{"compound": "ordered HgAl3.5In0.5Sb4Te", "space_group": "Pm", "method": "DFT (r2SCAN)", "density [g/cm³]": 5.164, "mean distance to the nearest neighbour [Å]": 2.680, "lattice constant a [Å]": 7.676, "lattice constant b [Å]": 4.446, "lattice constant c [Å]": 18.40, "β of the conventional cell [°]": 97.91}
{"compound": "EuRu2As2", "space_group": "I4/mmm", "system": "(101) surface, 3.9 Å film", "method": "DFT (r2SCAN)", "remark": "doubtful: it includes the strain energy of another functional's geometry", "surface energy [J/m2]": 1.4}